Simulation summary

AlIn2Ga3N6 (Cm)
functional: MACE-MPA-0+D3(BJ) (machine-learned potential)
bulk modulus: 155 GPa